First-principles data

Compound, Symmetry, Case, Method, Remark, Result
ThAs₂, Pnma, -, HSE06 + spin-orbit coupling, -, intrinsic thermopower at room temperature 23 uV/K; intrinsic thermopower at 600 K 35 uV/K; intrinsic thermopower at 900 K 34 uV/K
Bi2O2S, Pnnm, electrons, r²SCAN + spin-orbit coupling, "The undoped crystal's own electrons and holes change the coefficient by 10 μV/K or more up to 10¹⁸ per cm³ at 900 K, and the second set's often at heavier doping and lower temperature too. Those values hang on the gap, and on giving electrons and holes the same relaxation time. r2SCAN usually makes a gap too narrow. HSE06 gives these bands a gap of 1.25 eV", 900 K Seebeck coefficient when doped to 1e+18 carriers per cubic centimeter -436 uV/K; 900 K Seebeck coefficient when doped to 1e+19 carriers per cubic centimeter -279 uV/K; 900 K Seebeck coefficient when doped to 1e+20 carriers per cubic centimeter -128 uV/K
B-type AlP₃O₉, -, evaluated at temperature T = 600 K, r2SCAN meta-GGA, -, κ_lat (a axis) 1.7 W/(m K); lattice thermal conductivity along the b axis 1.9 W/(m K); c-axis lattice thermal conductivity 2.3 W/(m K)
NbOBr3, P-421m, electrons, HSE06 + spin-orbit coupling, "The electrons are so heavy that they may hop rather than move in bands, which the calculation assumes", maximum power factor divided by relaxation time at room temperature 5.0 ×10¹⁰ W/(m K² s); maximum power factor divided by relaxation time at 600 K 8.0 ×10¹⁰ W/(m K² s); maximum power factor divided by relaxation time at 900 K 11 ×10¹⁰ W/(m K² s)